When the ligand transfer F* + AlCl(CH3)2 → Cl* + AlF(CH3)2, which hands Cl to a top Hf atom (originally bonded to 6 F) on HfF4(-111) (1.78 nm² cell) is calculated with RPBE//r²SCAN+rVV10 (remark: r2SCAN+rVV10 missed its lab check on barriers; a higher saddle may lie on the way; a lower path may exist; a more strongly bound state lies off this path), the highest overall barrier between any state and a later state, with the desorption step counted is 0.38 eV.
We ran RPBE on rescaled rev-vdW-DF2 geometries on inward diffusion of F at the Ni-terminated δ-Ni2Si(100) surface (axes b < a < c, the most weakly bound atom of an adsorbed layer of 9.6 F atoms/nm² (5 per cell), with the others left on the surface, from its most stable site on the surface to that up to 2.15 Å deep) (remark: not checked against measurements; the layer reconstructs the surface, and other reconstructions may be lower; metastable, as a structure with another adatom moved lies lower; the saddle leads to a state with another adatom moved) and found that its overall energy barrier without zero-point correction is 2.78 eV.
We ran RPBE on rescaled rev-vdW-DF2 geometries on outward diffusion of H at the Ru(10-11) surface (1.5 H atoms/nm², from its most stable site 2.15 to 4.3 Å deep to that up to 2.15 Å deep) (remark: the same calculation in rev-vdW-DF2 missed its lab check) and found that its overall energy barrier without zero-point correction is 0.49 eV.
When O penetration into Ti(0001) (1.9 O/nm², most stable site at depth ≤ 2.15 Å → most stable site at 2.15–4.3 Å depth) is calculated with BEEF-vdW on rescaled rev-vdW-DF2 geometries (remark: the same calculation in rev-vdW-DF2 missed its lab check; magnetic, but relaxed without spin; a lower route may have been missed), the overall energy barrier without zero-point correction is 1.41 eV.
When the reaction O-H* + Ti(NMe2)4 → O-Ti(NMe2)3* + HNMe2 (first ligand exchange) on OH-capped 4H-SiC(0001), one OH per top-layer Si atom (0.98 nm² surface cell) is calculated with r²SCAN+rVV10 (remark: this method missed its lab check on barriers; includes a rearrangement after desorption; on the hexagonally stacked one of this polytype's two terraces), the energetic span δE, max(E_j − E_i) with state j after state i, desorption included is 0.19 eV.
When the reaction O-Ru(C5H5)* + N2H4 → O-Ru(NHNH2)* + CpH (co-reactant's ligand exchange; following O-H* + RuCp2 → O-Ru(C5H5)* + CpH; the grafted Ru is bonded to one O and one OH of the surface) on α-cristobalite SiO2(101) with 4.9 single Si-OH groups per nm² (1.63 nm² surface cell) is calculated with ωB97M-V//r²SCAN+rVV10 (remark: r2SCAN+rVV10 missed its lab check on barriers; a spin crossing wasn't calculated; the path ends above the lowest product, and the step's own rise may be far lower), the energetic span δE, max(E_j − E_i) with state j after state i, desorption included is 4.27 eV.
We ran HSE06-D3(BJ)//r²SCAN+rVV10 with a ωB97M-V cluster correction on the etch step (*Si)Ge(OH)3 + H(g) → *Si• + GeH(OH)3(g) (H• breaking the last Ge-Si back bond, from the Ge side) on hydrogen-terminated silicon (111) with one Si-H bond per top-layer atom (1.15 nm² surface cell) (remark: r2SCAN+rVV10 missed its lab check on barriers; for an etchant aimed at that atom, though a free one may go elsewhere; no saddle was found; semilocal DFT tends to lower or remove radicals' barriers) and found that its maximum energy increase from any state to any later state along the reaction path, counting desorption is 0.35 eV.
When the etch step *Ga + *AsH2 + HF(g) → *Ga-F + AsH3(g) (HF turning AsH2 into AsH3, with its F going to Ga; once the site has reacted with 2 HF) on bare (110) surface of In0.5Ga0.5As (1.46 nm² surface cell) is calculated with r²SCAN+rVV10 (remark: not checked against measurements; a better way to the gas may need less; a higher saddle may lie on the way; the alloy is an ordered stand-in; the saddle covers only a later part of the step), the maximum energy increase from any state to any later state along the reaction path, counting desorption is 1.23 eV.
We ran HSE06-D3(BJ)//r²SCAN+rVV10 on the etch step (*Ge)GeF3 + HCl(g) → *GeH + GeClF3(g) (HCl breaking the last Ge-Ge back bond; once the site has reacted with 2 F2) on Ge(100)-(2×1), with one F on each dimer atom (1.28 nm² cell) (remark: r2SCAN+rVV10 missed its lab check on barriers; a better way to the gas may need less; other bonds change too) and found that its maximum energy increase from any state to any later state along the reaction path, counting desorption is 1.75 eV.
When the reaction O-H* + Ti(OiPr)4 → O-Ti(OiPr)3* + iPrOH (first ligand exchange) on anatase TiO2(001) surface hydroxylated with 4.7 singly coordinated (terminal) OH per nm² (1.28 nm² surface cell) is calculated with RPBE//r²SCAN+rVV10 (remark: r2SCAN+rVV10 missed its lab check on barriers; a barrierless path may exist; a lower path may exist; the path ends above the lowest product, and the step's own rise may be far lower), the energetic span δE, max(E_j − E_i) with state j after state i, desorption included is 0.57 eV.
We ran rev-vdW-DF2//r²SCAN+rVV10 on the reaction N-H* + N-Hf(NH2)3* → (N)2Hf(NH2)2* + NH3 (condensation; following N-H* + HfCl4 → N-HfCl3* + HCl and then N-HfCl3* + NH3 → N-HfCl2(NH2)* + HCl and then N-HfCl2(NH2)* + NH3 → N-HfCl(NH2)2* + HCl and then N-HfCl(NH2)2* + NH3 → N-Hf(NH2)3* + HCl; the grafted Hf is bonded to one NH and one NH2 of the surface) on AlN(10-10) surface terminated by one NH2 per top-layer Al and one H per top-layer N (0.93 nm² surface cell) (remark: not checked against measurements; the path ends above the lowest product, and the step's own rise may be far lower) and found that its energetic span δE, max(E_j − E_i) with state j after state i, desorption included is 1.36 eV.
We ran HSE06-D3(BJ)//r²SCAN+rVV10 with a ωB97M-V cluster correction on the etch step (*C)3CH + O(g) → (*C)3C• + OH(g) (O• taking H) on H-terminated diamond(111) with one H per top C atom (0.88 nm² surface cell) (remark: r2SCAN+rVV10 missed its lab check on barriers; a spin crossing wasn't calculated; no saddle was found; other bonds change too; semilocal DFT tends to lower or remove radicals' barriers; the barrier from the intact adsorbed state is unknown) and found that its highest overall barrier between any state and a later state, with the desorption step counted is 4.43 eV.
We ran RPBE on rescaled rev-vdW-DF2 geometries on outward diffusion of O at the Ir(100) surface (1.7 O atoms/nm², from its most stable site up to 2.15 Å deep to that on the surface) (remark: the same calculation in rev-vdW-DF2 missed its lab check; the real surface reconstructs, unlike this one) and found that its overall energy barrier without zero-point correction is 0.06 eV.
When the reaction O-H* + O-Zr(NEt2)3* → (O)2Zr(NEt2)2* + HNEt2 (later ligand exchange; following O-H* + Zr(NEt2)4 → O-Zr(NEt2)3* + HNEt2; the grafted Zr is bonded to two O of the surface) on hydroxylated monoclinic ZrO2(-111), with 4.5 bridging OH per nm² (1.33 nm² cell) is calculated with HSE06-D3(BJ)//r²SCAN+rVV10 (remark: r2SCAN+rVV10 missed its lab check on barriers; other bonds change too; the path ends above the lowest product, and the step's own rise may be far lower), the overall barrier height including desorption, max(E_j − E_i) over all states i and later states j is 1.29 eV.
When the ligand transfer F* + B(CH3)3 → CH3* + BF(CH3)2, which hands CH3 to a top In atom (originally bonded to 6 F) on InF3(01-12) (1.17 nm² surface cell) is calculated with rev-vdW-DF2//r²SCAN+rVV10 (remark: r2SCAN+rVV10 missed its lab check on barriers; a more strongly bound state lies off this path), the highest overall barrier between any state and a later state, with the desorption step counted is 0.58 eV.
We ran r²SCAN+rVV10 on rescaled rev-vdW-DF2 geometries on outward diffusion of N at the Si/Ti-terminated TiSi(210) surface (axes b < c < a, the most weakly bound atom of an adsorbed layer of 10.3 N atoms/nm² (10 per cell), with the others left on the surface, from its most stable site 2.15 to 4.3 Å deep to that up to 2.15 Å deep) (remark: not checked against measurements; the layer reconstructs the surface, and other reconstructions may be lower) and found that its overall energy barrier without zero-point correction is 1.21 eV.
We ran HSE06-D3(BJ)//r²SCAN+rVV10 on the reaction O-TiCl3* + H2O → O-TiCl2(OH)* + HCl (co-reactant's ligand exchange; following O-H* + TiCl4 → O-TiCl3* + HCl; the grafted Ti is bonded to two O of the surface) on hydroxylated monoclinic HfO2(-111), with 2.3 terminal OH and 2.3 bridging OH per nm² (1.31 nm² cell) (remark: r2SCAN+rVV10 missed its lab check on barriers; a higher saddle may lie on the way; the barrier may be largely the molecule's release from another site; the path ends above the lowest product, and the step's own rise may be far lower; the products lie above the transition state; the saddle covers only part of the step) and found that its overall barrier height including desorption, max(E_j − E_i) over all states i and later states j is 1.77 eV.
When the ligand transfer F* + Al(CH3)3 → CH3* + AlF(CH3)2, which hands CH3 to a top Al atom (originally bonded to 2 O and 2 F) on fluorinated α-Al2O3(0001), with 10.2 F per nm² (1.37 nm² cell) is calculated with rev-vdW-DF2//r²SCAN+rVV10 (remark: r2SCAN+rVV10 missed its lab check on barriers; a higher saddle may lie on the way; a more strongly bound state lies off this path; the saddle may be that of another motion; the starting site has a lower form), the highest overall barrier between any state and a later state, with the desorption step counted is 0.92 eV.
When H penetration into Mo(100) (1.3 H/nm², most stable site at depth ≤ 2.15 Å → most stable site at 2.15–4.3 Å depth) is calculated with BEEF-vdW on rescaled rev-vdW-DF2 geometries (remark: the same calculation in rev-vdW-DF2 missed its lab check), the overall energy barrier without zero-point correction is 0.34 eV.
We ran RPBE//r²SCAN+rVV10 on the reaction O-H* + SiH3(NiPr2) → O-SiH3* + HNiPr2 (first ligand exchange) on OH-covered bixbyite In2O3(111), bridging OH site density 3.4 per nm² (1.78 nm² surface cell) (remark: r2SCAN+rVV10 missed its lab check on barriers; a barrierless path may exist; a lower path may exist; the path ends above the lowest product, and the step's own rise may be far lower; the saddle may be that of another motion) and found that its energetic span δE, max(E_j − E_i) with state j after state i, desorption included is 0.81 eV.
When outward diffusion of F at the Al-terminated NiAl(100) surface (1.5 F atoms/nm², from its most stable site up to 2.15 Å deep to that on the surface) is calculated with BEEF-vdW on rescaled rev-vdW-DF2 geometries (remark: not checked against measurements), the overall energy barrier without zero-point correction is 0.54 eV.
When the reaction O-H* + In(acac)3 → O-In(acac)2* + Hacac (first ligand exchange) on wurtzite-phase ZnO(0001) ALD starting surface with 5.6 bridging hydroxyls (OH) per nm² (1.08 nm² surface cell) is calculated with HSE06-D3(BJ)//r²SCAN+rVV10 (remark: r2SCAN+rVV10 missed its lab check on barriers; a higher saddle may lie on the way; the polar slab has an unscreened field), the energetic span δE, max(E_j − E_i) with state j after state i, desorption included is 2.04 eV.
When inward O transport at the C54-TiSi2(131) surface terminated by both Si and Ti (axes a < b < c, the most weakly bound atom of an adsorbed layer of 5.4 O atoms/nm² (4 per cell), with the others left on the surface, from its most stable site on the surface to that up to 2.15 Å deep) is calculated with RPBE on rescaled rev-vdW-DF2 geometries (remark: not checked against measurements; a lower route may have been missed; the saddle leads to a state with another adatom moved), the overall energy barrier without zero-point correction is 1.95 eV.
When the etch step *Ru + *Br → RuBr(g) (the Ru is an adatom, and takes Br from the terrace) on RuAl(110) with 1.0 Br per nm² on its terrace (1.00 nm² cell) is calculated with rev-vdW-DF2//r²SCAN+rVV10 (remark: not checked against measurements; its electronic state is in doubt; r2SCAN+rVV10's magnetism here may be an artefact; the open-shell product is less sure), the highest overall barrier between any state and a later state, with the desorption step counted is 5.70 eV.
We ran rev-vdW-DF2 on N penetration into Rh(100) (10.4 N/nm² adlayer (6/cell), weakest-bound atom, subsurface ≤ 2.15 Å deep → 2.15–4.3 Å deep, most stable site of each range, rest on the surface) (remark: not checked against measurements; a whole plane shifted sideways, so it may depend on the slab's size; metastable, as a structure with one of the layer's atoms under the surface lies lower) and found that its overall energy barrier without zero-point correction is 0.81 eV, its zero-point energy correction to the barrier is -0.03 eV and its pre-exponential factor at 300 °C is 8.2e+12 s⁻¹.
We ran RPBE on rescaled rev-vdW-DF2 geometries on outward diffusion of O at the Co/Si-terminated CoSi(100) surface (the most weakly bound atom of an adsorbed layer of 5.1 O atoms/nm² (4 per cell), with the others left on the surface, from its most stable site up to 2.15 Å deep to that on the surface) (remark: not checked against measurements; the saddle leads to a state with another adatom moved) and found that its overall energy barrier without zero-point correction is 0.14 eV.
When N out-diffusion at the Ni/Si-terminated NiSi(010) surface (lattice axes b < a < c, N coverage 10.4 nm⁻² (6 atoms per cell), most weakly bound adatom moved from its most stable site up to 2.15 Å deep to its most stable surface site, other adatoms remaining on the surface) is calculated with BEEF-vdW on rescaled rev-vdW-DF2 geometries (remark: not checked against measurements; a host atom moved far off its site; metastable, as a structure with a displaced host atom lies lower; a lower route may have been missed; a lower minimum on the inner side makes the barrier from there higher; the saddle leads to a state with a displaced host atom), the overall energy barrier without zero-point correction is 0.64 eV.
When the ligand transfer F* + Hacac → acac* + HF, which hands acac to a top Al atom (originally bonded to 5 F) on amorphous form of AlF3 (1.39 nm² surface cell) is calculated with HSE06-D3(BJ)//r²SCAN+rVV10 (remark: r2SCAN+rVV10 missed its lab check on barriers; a higher saddle may lie on the way; a lower path may exist; one site of one small amorphous model; the barrier may be largely the molecule's release from another site; the product has a lower form), the highest overall barrier between any state and a later state, with the desorption step counted is 2.63 eV.
When outward migration of phosphorus at Pt(111) (P coverage 2.1 nm⁻², lowest-energy subsurface site (depth ≤ 2.15 Å) → lowest-energy adsorption site) is calculated with BEEF-vdW on rescaled rev-vdW-DF2 geometries (remark: not checked against measurements; the highest saddle may be that of a move along the surface), the overall energy barrier without zero-point correction is 0.57 eV.
We ran HSE06-D3(BJ)//r²SCAN+rVV10 on the etch step *In + *AsH2 + HBr(g) → *In-Br + AsH3(g) (HBr turning AsH2 into AsH3; once the site has reacted with 2 HBr) on bare (110) surface of InAs (1.57 nm² surface cell) (remark: not checked against measurements; a higher saddle may lie on the way; a lower path may exist; includes a rearrangement after desorption; the saddle covers only a later part of the step) and found that its maximum energy increase from any state to any later state along the reaction path, counting desorption is 0.57 eV.
When diffusion of subsurface S toward the Si-terminated NiSi2(111) surface (S coverage 2.0 nm⁻², lowest-energy subsurface site (depth ≤ 2.58 Å) → lowest-energy adsorption site) is calculated with r²SCAN+rVV10 on rescaled rev-vdW-DF2 geometries (remark: not checked against measurements; a host atom moved far off its site; metastable, as a structure with a displaced host atom lies lower; the saddle leads to a state with a displaced host atom), the overall energy barrier without zero-point correction is 0.12 eV.
When inward diffusion of C at the Al-terminated γ-TiAl(110) surface (indices of the four-atom cell, 1.5 C atoms/nm², from its most stable site up to 2.15 Å deep to that 2.15 to 5 Å deep) is calculated with RPBE on rescaled rev-vdW-DF2 geometries (remark: not checked against measurements; a whole plane shifted sideways, so it may depend on the slab's size), the overall energy barrier without zero-point correction is 2.47 eV.